Calculated properties

SOGGA run on LuCoF5 (C2/c) finished: largest atomic spin magnetic moment = 2.688 Bohr magnetons
SevenNet-l3i5 (machine-learned potential) run on cubic CoCu (Pm-3m, No. 221) finished: heat of formation = 0.24 eV atom⁻¹
TASK run on Dy2FeRu3Si4 (C222) finished: magnetization M = 1.12 μB/atom
DFT-PBEsol run on trigonal Hf9Cd3CN2 (P-3m1, No. 164) finished: heat of formation = -0.69 eV atom⁻¹